Relaxed structures from a DFT study of In on P's site near the interface of Al2O3 on In-terminated InP(001)

They can include metastable forms and reference structures, such as a clean host or a free molecule. Learned potentials proposed many of the starting structures, and made any amorphous part.

A periodic cell (Al58H2In57O98P47, charge +3, net moment 1 μB), relaxed in r2SCAN:
262
Lattice="11.8136 0 0 0 11.8136 0 0.3338 0.4991 31.6408" pbc="T T T"
H 4.379 1.463 0.057
In 11.235 6.611 0.144
O 7.8 10.875 0.223
In 2.94 2.677 0.343
In 5.81 0.08 0.435
In 0.296 11.517 0.367
In 11.28 3.684 0.489
In 8.675 9.188 0.994
In 2.936 8.88 1.087
P 4.445 4.541 1.425
P 7.399 1.721 1.643
P 7.232 7.312 1.791
P 1.476 1.367 1.905
P 1.252 7.284 1.891
P 10.492 10.533 2.043
P 4.559 10.437 2.075
In 5.88 3.199 3.078
In 8.863 0.26 3.212
In 2.991 5.855 3.16
In 11.825 2.93 3.317
In 3.032 0.091 3.49
In 5.934 8.862 3.481
In 0.069 8.969 3.451
In 8.606 6.25 3.6
P 4.558 1.684 4.71
P 1.508 4.462 4.691
P 7.477 10.472 4.708
P 10.293 1.621 4.81
P 7.34 4.474 4.771
P 4.35 7.381 4.754
P 10.376 7.483 4.845
P 1.542 10.427 4.891
In 5.979 0.133 6.214
In 3.015 3.051 6.241
In 11.831 0.136 6.28
In 8.873 3.092 6.324
In 0.081 5.954 6.26
In 5.89 6.007 6.288
In 3.007 8.928 6.329
In 8.892 9.041 6.301
P 1.519 1.613 7.703
P 7.409 1.592 7.738
P 4.441 4.535 7.734
P 10.374 4.562 7.732
P 1.498 7.474 7.734
P 7.393 7.527 7.686
P 4.495 10.476 7.687
P 10.377 10.481 7.747
In 8.907 0.148 9.237
In 5.948 3.092 9.222
In 11.867 3.087 9.218
In 2.998 6.036 9.226
In 8.903 6.083 9.19
In 5.95 9.016 9.211
In 11.854 8.988 9.216
In 3.006 11.948 9.19
P 7.432 4.607 10.64
P 1.503 10.497 10.645
P 4.458 1.63 10.659
P 10.395 1.622 10.679
P 1.496 4.599 10.669
P 4.487 7.518 10.659
P 10.379 7.528 10.675
P 7.428 10.482 10.671
In 5.986 0.199 12.136
In 2.992 3.139 12.124
In 8.935 3.159 12.119
In 2.971 8.995 12.09
In 5.992 6.081 12.172
In 11.86 6.072 12.189
In 8.91 9.013 12.151
In 11.867 11.965 12.189
P 4.465 10.485 13.482
P 1.497 1.724 13.599
P 7.458 1.718 13.574
P 4.483 4.597 13.591
P 10.394 4.588 13.65
P 1.514 7.584 13.634
P 10.348 10.492 13.629
P 7.495 7.527 13.656
In 3.048 12.022 14.909
In 6.003 9.132 14.976
In 8.927 0.259 15.07
In 5.952 3.138 15.09
In 3.015 6.078 15.055
In 11.774 8.984 15.135
In 11.847 3.147 15.193
In 8.96 6.032 15.187
P 1.419 10.712 16.349
P 4.618 7.553 16.436
P 4.628 1.446 16.459
P 7.281 10.75 16.458
P 7.433 4.546 16.646
P 1.569 4.67 16.587
P 10.406 1.61 16.665
P 10.488 7.42 16.748
In 2.999 9.115 17.433
In 8.83 9.117 17.535
In 3.051 2.925 17.668
In 6.347 6.429 17.948
In 0.37 0.416 18.156
In 8.853 2.976 18.164
O 1.494 7.961 18.326
In 0.485 6.17 18.421
In 6.038 0.36 18.451
O 7.29 8.122 18.59
O 1.491 2.038 18.797
O 7.738 1.434 19.165
O 4.439 3.344 19.156
H 9.63 4.028 19.296
O 2.641 10.195 19.265
O 8.582 10.28 19.335
O 3.335 6.014 19.648
Al 1.276 9.026 19.691
O 4.304 0.726 19.774
O 5.594 10.281 19.776
O 0.656 4.625 19.902
Al 7.1 9.33 19.88
O 11.378 9.381 19.922
Al 4.567 4.861 19.98
O 6.051 5.851 19.96
O 11.519 11.816 20.085
Al 1.087 2.952 20.237
Al 10.059 10.701 20.281
Al 3.933 10.886 20.288
O 11.726 7.007 20.609
Al 4.343 2.275 20.743
Al 7.922 1.484 20.966
O 11.39 2.507 21.063
Al 3.039 6.854 21.107
O 2.241 8.384 21.052
O 6.212 2.244 21.164
O 2.569 2.982 21.21
O 9.492 0.515 21.323
Al 0.407 5.549 21.37
O 7.119 8.297 21.368
Al 6.168 6.772 21.505
Al 10.935 8.394 21.453
O 4.715 4.085 21.59
O 9.557 9.613 21.584
Al 11.361 0.807 21.728
O 8.494 3.124 21.724
O 3.136 10.727 21.951
Al 6.664 3.76 22.123
O 2.071 5.707 22.132
O 4.499 6.948 22.104
Al 10.221 3.319 22.154
O 7.279 12.07 22.209
O 4.224 1.26 22.383
O 10.882 4.958 22.383
O 1.194 0.983 22.569
Al 3.048 4.127 22.561
O 6.882 5.522 22.559
O 9.82 7.453 22.595
Al 8.441 8.651 22.64
O 0.307 9.139 22.632
Al 2.13 9.326 22.559
Al 5.905 1.187 22.825
Al 2.807 0.37 23.012
Al 8.929 11.631 23.019
O 10.819 11.584 23.207
O 10.907 2.492 23.566
O 6.451 2.803 23.615
Al 10.184 6.09 23.605
O 1.594 3.786 23.73
O 2.884 8.202 23.726
O 8.526 10.078 23.826
Al 0.94 2.14 23.933
O 4.105 4.798 23.891
Al 3.813 6.642 23.906
Al 11.74 10.309 23.926
O 7.602 7.798 24.014
O 8.799 1.184 24.25
Al 7.139 6.126 24.247
O 1.75 10.421 24.19
O 8.888 5.29 24.477
O 6.085 0.582 24.63
O 2.765 1.228 24.594
O 11.655 6.453 24.559
Al 1.142 5.21 24.75
Al 7.294 1.86 24.823
O 5.312 6.967 24.785
Al 10.252 1.791 25.169
Al 2.363 9.051 25.179
Al 8.167 9.059 25.241
O 2.541 6.129 25.283
Al 5.018 4.507 25.356
O 6.731 4.851 25.439
O 10.962 9.68 25.381
O 12.046 1.586 25.46
O 6.358 9.675 25.549
O 9.419 7.717 25.752
Al 11.321 7.85 25.818
Al 8.47 4.252 25.916
Al 5.377 8.285 25.958
Al 6.124 11.337 26.032
Al 3.722 1.37 26.054
O 10.169 3.444 26.139
O 4.558 2.977 26.192
O 7.8 2.606 26.304
O 1.197 8.433 26.338
O 3.698 8.851 26.308
O 1.069 4.403 26.362
O 9.755 0.615 26.621
O 8.56 9.868 26.843
Al 10.261 10.629 26.834
O 4.621 11.828 26.802
O 4.435 5.388 26.9
Al 0.788 1.064 26.985
Al 2.587 5.334 26.968
O 11.038 6.593 27.172
Al 9.278 6.772 27.217
O 6.482 7.609 27.229
O 12.094 11.272 27.218
Al 11.512 3.724 27.252
O 2.45 1.399 27.367
O 7.008 12.126 27.429
O 8.543 5.193 27.461
Al 8.418 1.406 27.646
Al 2.584 8.218 27.678
Al 4.663 3.655 27.919
O 1.895 6.59 28.036
O 11.7 2.136 28.121
Al 5.452 6.422 28.167
Al 7.598 9.05 28.181
O 2.948 4.117 28.38
O 10.769 9.607 28.386
Al 12.069 6.324 28.525
O 4.12 7.641 28.5
Al 5.513 11.972 28.55
O 5.966 4.717 28.645
O 8.776 7.644 28.609
O 5.993 9.87 28.639
O 4.822 2.06 28.682
Al 0.438 10.432 28.718
O 11.973 4.567 28.833
O 8.257 2.826 28.891
Al 7.695 4.488 28.857
O 1.979 9.547 28.853
Al 3.209 1.444 28.974
O 9.305 0.632 29.266
O 3.837 11.681 29.415
Al 10.924 1.333 29.514
Al 5.173 8.6 29.547
Al 1.666 3.847 29.564
Al 9.926 8.591 29.592
O 11.444 7.35 29.738
O 8.439 9.75 29.666
O 6.128 7.149 29.875
O 11.984 11.771 29.928
O 6.545 12.181 30.032
O 2.196 2.236 30.142
Al 2.997 10.339 30.08
Al 8.131 11.385 30.103
O 8.005 4.852 30.591
O 4.156 9.225 30.795
O 10.759 2.482 30.896
In 8.643 2.818 30.996
O 1.692 4.533 31.191
O 10.201 8.629 31.363
O 2.091 10.655 31.532
In 6.65 6.139 31.587

A periodic cell (Al58H2In57O98P47, charge +4), relaxed in r2SCAN:
262
Lattice="11.8136 0 0 0 11.8136 0 0.3338 0.4991 31.6408" pbc="T T T"
H 4.415 1.494 0.025
O 7.855 10.932 0.197
In 2.969 2.692 0.302
In 0.261 11.487 0.304
In 5.852 0.136 0.418
In 11.371 3.497 0.549
In 8.788 9.271 0.949
In 3.036 8.895 1.164
P 4.504 4.531 1.392
P 7.442 1.746 1.64
P 7.374 7.347 1.687
P 1.517 1.325 1.845
P 1.333 7.296 1.971
P 4.614 10.503 2.066
P 10.547 10.59 2.106
In 5.929 3.209 3.083
In 8.868 0.295 3.239
In 3.139 5.788 3.177
In 0.123 2.869 3.383
In 6.024 8.871 3.41
In 3.067 0.12 3.507
In 0.107 9.019 3.517
In 8.672 6.268 3.555
P 4.593 1.713 4.712
P 1.56 4.488 4.683
P 7.386 4.516 4.745
P 4.421 7.416 4.707
P 7.505 10.482 4.703
P 10.319 1.642 4.823
P 10.41 7.499 4.845
P 1.597 10.463 4.921
In 6.005 0.146 6.22
In 11.86 0.157 6.312
In 3.055 3.069 6.264
In 8.897 3.134 6.331
In 0.109 5.975 6.273
In 5.936 6.034 6.283
In 3.065 8.938 6.332
In 8.919 9.055 6.309
P 1.55 1.638 7.713
P 7.439 1.612 7.725
P 4.48 4.566 7.726
P 10.407 4.582 7.737
P 1.542 7.489 7.723
P 7.422 7.546 7.69
P 4.531 10.49 7.693
P 10.401 10.494 7.75
In 3.031 0.144 9.201
In 8.927 0.166 9.244
In 5.974 3.105 9.225
In 11.89 3.103 9.237
In 3.028 6.049 9.237
In 8.928 6.098 9.203
In 5.978 9.029 9.227
In 11.883 8.997 9.219
P 7.453 4.618 10.639
P 1.524 10.508 10.645
P 4.482 1.645 10.656
P 10.414 1.634 10.682
P 1.521 4.616 10.673
P 4.509 7.531 10.663
P 10.405 7.543 10.675
P 7.452 10.498 10.674
In 6 0.209 12.143
In 3.007 3.145 12.132
In 8.948 3.165 12.129
In 2.984 9.002 12.099
In 6.007 6.087 12.18
In 11.875 6.08 12.2
In 8.927 9.022 12.159
In 11.88 11.97 12.197
P 4.477 10.493 13.482
P 1.507 1.73 13.6
P 7.468 1.725 13.579
P 4.496 4.604 13.594
P 1.525 7.592 13.639
P 10.36 10.5 13.633
P 10.405 4.595 13.651
P 7.506 7.535 13.657
In 3.052 12.022 14.912
In 6.007 9.133 14.983
In 8.93 0.259 15.079
In 5.957 3.14 15.098
In 3.022 6.081 15.06
In 11.777 8.986 15.144
In 11.847 3.144 15.199
In 8.965 6.034 15.192
P 4.616 7.557 16.442
P 1.424 10.713 16.35
P 4.628 1.448 16.461
P 7.28 10.75 16.462
P 7.438 4.546 16.649
P 1.571 4.668 16.583
P 10.404 1.609 16.672
P 10.486 7.423 16.75
In 2.993 9.112 17.447
In 8.82 9.11 17.544
In 3.039 2.915 17.668
In 6.34 6.42 17.951
In 0.363 0.403 18.162
In 8.842 2.966 18.173
O 1.48 7.959 18.326
In 0.485 6.161 18.415
In 6.018 0.352 18.456
O 7.279 8.114 18.594
O 1.476 2.033 18.796
O 7.715 1.429 19.17
O 4.417 3.337 19.163
H 9.613 4.013 19.313
O 2.61 10.195 19.273
O 8.555 10.275 19.343
O 3.309 6.006 19.654
Al 1.25 9.016 19.695
O 4.282 0.717 19.778
O 5.568 10.271 19.776
O 0.634 4.621 19.9
Al 7.075 9.322 19.882
O 11.348 9.373 19.915
Al 4.543 4.855 19.982
O 6.027 5.845 19.962
O 11.492 11.809 20.089
Al 1.064 2.948 20.232
Al 10.034 10.693 20.281
Al 3.907 10.88 20.294
O 11.713 7.007 20.61
Al 4.314 2.267 20.744
Al 7.891 1.477 20.97
O 11.366 2.502 21.059
Al 3.019 6.848 21.113
O 2.227 8.379 21.052
O 6.181 2.234 21.171
O 2.541 2.98 21.213
O 9.462 0.51 21.331
Al 0.388 5.547 21.368
O 7.097 8.29 21.373
Al 10.912 8.386 21.449
Al 6.145 6.764 21.507
O 4.689 4.083 21.595
O 9.537 9.61 21.593
Al 11.329 0.801 21.726
O 8.458 3.121 21.721
O 3.114 10.722 21.962
Al 10.187 3.322 22.132
Al 6.632 3.753 22.124
O 2.049 5.703 22.14
O 4.478 6.937 22.114
O 7.247 12.064 22.221
O 4.189 1.264 22.387
O 10.86 4.955 22.38
O 1.166 0.98 22.574
Al 3.025 4.121 22.561
O 6.856 5.513 22.563
O 9.802 7.449 22.604
Al 8.419 8.643 22.641
O 0.287 9.135 22.618
Al 2.111 9.317 22.56
Al 5.87 1.184 22.826
Al 2.782 0.365 23.022
Al 8.897 11.623 23.021
O 10.79 11.584 23.221
O 10.861 2.495 23.549
O 6.415 2.799 23.623
Al 10.16 6.078 23.607
O 1.568 3.785 23.736
O 2.857 8.185 23.731
O 8.496 10.069 23.834
Al 0.878 2.159 23.899
O 4.074 4.782 23.907
Al 3.792 6.629 23.91
Al 11.712 10.294 23.913
O 7.582 7.783 24.018
O 8.759 1.183 24.249
Al 7.117 6.111 24.248
O 1.715 10.4 24.196
O 8.862 5.277 24.477
O 2.765 1.178 24.618
O 11.619 6.433 24.59
O 6.039 0.581 24.653
Al 7.256 1.856 24.829
Al 1.121 5.204 24.762
O 5.29 6.95 24.796
Al 10.221 1.787 25.15
Al 2.331 9.035 25.179
Al 8.138 9.037 25.239
O 2.518 6.121 25.309
O 12.02 1.613 25.436
Al 4.996 4.482 25.364
O 10.927 9.647 25.359
O 6.707 4.841 25.45
O 6.328 9.656 25.556
O 9.388 7.692 25.779
Al 11.288 7.831 25.839
Al 8.443 4.243 25.915
Al 5.348 8.268 25.96
Al 6.105 11.319 26.04
Al 3.727 1.334 26.062
O 10.136 3.434 26.14
O 4.554 2.946 26.21
O 7.769 2.593 26.317
O 1.171 8.411 26.347
O 3.667 8.825 26.313
O 1.042 4.392 26.374
O 9.733 0.597 26.591
O 8.521 9.851 26.842
Al 10.221 10.618 26.775
O 4.602 11.786 26.842
Al 0.796 1.066 26.933
O 4.411 5.361 26.917
Al 2.558 5.308 26.985
O 12.097 11.27 27.131
Al 11.481 3.713 27.248
O 11.014 6.608 27.241
Al 9.253 6.756 27.246
O 6.455 7.6 27.248
O 2.445 1.374 27.372
O 6.989 12.1 27.442
O 8.517 5.177 27.472
Al 8.402 1.381 27.63
Al 2.557 8.161 27.653
Al 4.641 3.611 27.934
O 11.701 2.118 28.091
O 1.856 6.556 28.074
Al 5.428 6.388 28.17
Al 7.549 9.025 28.173
O 10.762 9.597 28.293
O 2.922 4.085 28.388
O 4.087 7.608 28.509
Al 12.032 6.306 28.599
O 8.771 7.64 28.642
Al 0.433 10.424 28.612
Al 5.483 11.917 28.562
O 4.785 2.012 28.71
O 5.947 4.679 28.66
O 5.939 9.857 28.651
O 1.921 9.467 28.849
O 8.268 2.789 28.905
Al 7.68 4.443 28.854
O 11.926 4.541 28.851
Al 3.169 1.404 28.989
O 9.316 0.58 29.214
Al 10.931 1.279 29.453
Al 9.912 8.674 29.543
O 3.748 11.635 29.49
Al 1.63 3.824 29.558
Al 5.138 8.571 29.552
O 8.385 9.734 29.66
O 12.045 11.749 29.85
O 6.107 7.131 29.873
O 11.439 7.341 29.854
O 6.524 12.145 30.031
Al 2.925 10.25 30.085
Al 8.126 11.384 30.079
O 2.172 2.221 30.16
O 8.03 4.833 30.576
O 4.109 9.177 30.816
O 10.802 2.358 30.886
In 8.71 2.82 30.999
O 1.676 4.535 31.177
O 10.508 9.214 31.156
In 0.463 8.238 31.492
O 1.828 10.282 31.498
In 6.709 6.143 31.565

A periodic cell (Al58H2In57O98P47, charge +4), relaxed in HSE06:
262
Lattice="11.8136 0 0 0 11.8136 0 0.3338 0.4991 31.6408" pbc="T T T"
H 4.185 1.322 0.008
In 0.01 6.471 0.014
In 6.144 5.558 0.082
O 7.136 10.279 0.248
In 0.011 11.487 0.174
In 2.866 2.471 0.394
In 5.63 11.706 0.491
In 9.344 4.937 0.559
In 8.564 8.783 0.67
In 2.857 9.059 0.943
P 4.301 4.352 1.424
P 7.319 1.537 1.573
P 1.173 1.331 1.811
P 10.286 10.269 1.764
P 7.04 7.202 1.855
P 1.395 7.303 1.858
P 4.344 10.474 2.225
In 5.803 3.024 3.093
In 8.764 11.82 3.094
In 3.005 5.771 3.17
In 8.688 5.813 3.233
In 11.691 8.869 3.349
In 5.812 8.805 3.425
In 2.726 0.087 3.495
In 0.078 2.713 3.573
P 10.136 1.431 4.744
P 4.391 1.577 4.685
P 1.457 4.446 4.699
P 7.256 4.368 4.703
P 10.22 7.295 4.662
P 7.372 10.361 4.677
P 4.285 7.308 4.752
P 1.333 10.305 4.839
In 5.853 5.907 6.226
In 11.749 5.926 6.209
In 8.816 8.868 6.185
In 5.867 11.846 6.165
In 2.956 2.998 6.262
In 8.746 2.968 6.258
In 2.874 8.845 6.27
In 11.691 11.821 6.294
P 1.43 1.514 7.647
P 10.287 4.441 7.648
P 7.336 7.416 7.642
P 4.393 10.369 7.628
P 7.306 1.481 7.694
P 4.395 4.474 7.715
P 1.396 7.385 7.695
P 10.246 10.327 7.705
In 8.852 5.974 9.137
In 5.883 8.923 9.144
In 2.938 11.864 9.14
In 5.887 3.006 9.192
In 11.794 3.004 9.163
In 2.926 5.963 9.186
In 11.774 8.901 9.186
In 8.818 11.854 9.188
P 4.402 1.535 10.617
P 10.333 1.521 10.614
P 1.438 4.507 10.623
P 7.392 4.509 10.6
P 4.433 7.435 10.613
P 10.316 7.426 10.639
P 1.452 10.403 10.595
P 7.352 10.382 10.632
In 2.945 8.933 12.05
In 2.95 3.058 12.076
In 8.902 3.066 12.074
In 5.965 6.009 12.111
In 11.824 5.997 12.146
In 8.854 8.926 12.108
In 5.94 11.933 12.101
In 11.826 11.882 12.123
P 1.481 1.609 13.544
P 7.439 1.625 13.541
P 4.477 4.51 13.527
P 4.441 10.407 13.467
P 10.364 4.506 13.603
P 1.491 7.515 13.588
P 7.441 7.457 13.63
P 10.311 10.415 13.571
In 3.026 11.931 14.9
In 5.954 3.072 15.041
In 3.067 6.051 14.965
In 5.983 9.078 14.982
In 8.923 11.993 15.041
In 11.827 3.036 15.097
In 8.927 5.959 15.127
In 11.765 8.949 15.074
P 4.671 1.347 16.422
P 1.674 4.508 16.416
P 4.572 7.53 16.449
P 1.396 10.65 16.357
P 7.315 10.666 16.466
P 10.414 1.547 16.625
P 7.401 4.509 16.618
P 10.483 7.35 16.671
In 2.92 9.047 17.505
In 3.155 2.848 17.644
In 8.866 9.047 17.566
In 6.335 6.416 17.931
In 0.415 0.423 18.147
In 8.848 2.927 18.09
In 0.56 6.004 18.092
In 6.069 0.308 18.446
O 1.459 7.814 18.376
O 7.298 8.087 18.602
O 1.541 2.077 18.759
O 7.761 1.4 19.16
O 4.497 3.319 19.162
H 9.663 3.972 19.209
O 2.608 10.092 19.297
O 8.619 10.225 19.37
O 3.514 6.039 19.647
O 4.328 0.697 19.786
O 0.728 4.753 19.834
Al 1.158 8.737 19.825
O 5.612 10.263 19.773
Al 7.115 9.312 19.871
Al 4.681 4.831 19.982
O 6.174 5.81 19.969
O 11.324 9.402 19.976
O 11.547 11.84 20.055
Al 1.178 3.053 20.168
Al 10.084 10.741 20.288
Al 3.915 10.842 20.255
Al 4.41 2.255 20.745
O 11.94 7.246 20.779
O 11.476 2.566 20.937
Al 7.995 1.502 20.955
Al 3.198 6.878 21.094
O 2.389 8.393 21.099
O 6.285 2.226 21.177
O 2.633 3.045 21.198
O 9.571 0.585 21.317
Al 0.541 5.683 21.314
O 7.191 8.31 21.385
Al 6.271 6.759 21.495
O 8.57 3.179 21.642
O 4.821 4.078 21.598
Al 10.957 8.525 21.573
Al 11.436 0.876 21.669
O 9.579 9.779 21.718
Al 10.309 3.433 21.958
O 3.191 10.763 21.961
Al 6.756 3.763 22.108
O 2.199 5.744 22.1
O 4.624 6.994 22.129
O 10.959 5.073 22.263
O 7.41 12.12 22.275
O 4.314 1.286 22.41
O 1.269 1.035 22.521
Al 3.136 4.176 22.555
O 7.001 5.529 22.561
O 9.839 7.54 22.643
Al 2.211 9.363 22.565
Al 8.445 8.722 22.686
O 0.389 9.245 22.682
Al 6.004 1.216 22.838
Al 2.874 0.413 22.989
Al 9.054 11.604 23.004
O 10.915 11.661 23.197
O 11.006 2.631 23.382
O 6.654 2.793 23.604
Al 10.298 6.133 23.564
O 1.662 3.864 23.748
O 2.942 8.242 23.757
Al 1.092 2.187 23.89
O 4.19 4.868 23.858
Al 3.856 6.684 23.874
O 8.535 10.121 23.901
Al 11.84 10.419 23.972
O 7.594 7.845 24.069
Al 7.344 6.116 24.217
O 1.849 10.502 24.233
O 8.968 1.133 24.43
O 2.774 1.383 24.541
O 9.017 5.325 24.478
O 11.733 6.511 24.558
O 6.16 0.602 24.668
Al 7.403 1.836 24.847
Al 1.216 5.261 24.797
Al 10.381 2.077 24.907
O 5.308 6.91 24.879
Al 2.433 9.109 25.198
O 2.647 6.107 25.335
Al 8.196 9.1 25.283
O 12.027 1.599 25.354
Al 5.082 4.843 25.377
O 10.994 9.734 25.385
O 6.848 4.935 25.46
O 6.357 9.738 25.708
O 9.451 7.747 25.804
Al 11.395 7.93 25.83
Al 8.515 4.275 25.948
Al 3.703 1.651 26.024
Al 5.419 8.278 25.99
O 10.222 3.488 26.05
Al 6.01 11.43 26.112
O 4.652 3.21 26.15
O 7.847 2.607 26.344
O 3.771 8.902 26.313
O 1.061 4.5 26.415
O 1.275 8.488 26.354
O 4.524 12.071 26.815
Al 0.809 1.132 26.91
O 8.606 9.87 26.907
Al 10.307 10.583 26.931
Al 2.658 5.313 27.041
O 4.542 5.589 27.029
O 0.327 11.314 27.126
Al 9.423 6.745 27.228
O 11.164 6.7 27.187
O 2.396 1.723 27.257
Al 11.527 3.748 27.256
O 6.567 7.648 27.288
O 9.763 0.519 27.433
O 8.698 5.172 27.521
O 6.831 12.204 27.535
Al 2.702 8.3 27.715
Al 8.219 1.442 27.753
Al 4.811 3.892 27.873
O 11.701 2.157 28.048
O 2.063 6.635 28.081
Al 7.737 8.829 28.072
O 3.071 4.062 28.282
Al 5.508 6.547 28.323
O 10.887 9.483 28.303
Al 0.405 6.342 28.497
Al 5.24 0.692 28.613
O 4.282 7.914 28.556
Al 0.522 10.4 28.59
O 6.139 4.861 28.692
O 8.919 7.619 28.653
O 4.811 2.395 28.765
O 11.719 4.65 28.822
O 2.126 9.706 28.779
Al 2.951 2.297 28.887
O 8.232 2.831 28.946
Al 7.838 4.539 28.979
Al 10.623 1.023 29.089
O 6.695 9.698 29.174
O 3.505 12.262 29.369
O 11.854 7.542 29.705
Al 10.181 8.411 29.669
Al 5.316 8.731 29.745
O 11.844 11.688 29.745
O 8.94 0.527 29.771
Al 2.993 10.737 29.974
O 6.011 7.135 30.059
Al 7.742 10.966 30.143
O 6.253 12.133 30.059
O 9.109 9.687 30.25
O 1.875 2.833 30.304
Al 12.029 3.605 30.273
O 10.777 2.32 30.49
O 8.128 4.943 30.728
O 4.237 9.68 30.7
In 8.662 2.254 30.941
O 1.993 10.799 31.417
O 11.697 4.894 31.496
O 10.103 7.512 31.466
